DFT results

[r2SCAN+rVV10] monoclinic (P21/c) ZrO2 with La on 6.25% of the cation sites and compensating vacancies on 1.56% of the O sites, clamped to the polar phase's (001) plane at 0% biaxial strain, in its own lowest orientation, one quasi-random Zr30La2O63 cell (remark: not checked against measurements): smallest of the three pseudocubic lattice parameters = 5.087 Å, intermediate pseudo-cubic cell parameter = 5.291 Å, length of the longest pseudocubic cell edge = 5.300 Å
[rev-vdW-DF2] sublimation Zn4(dmae)4(Me)4(s) → Zn4(dmae)4(Me)4(g), molecular crystal, space group P42/n, 2 formula units per primitive cell (remark: this method missed its lab check on differences between like compounds): zero-point energy change on sublimation = -1.4 kJ/mol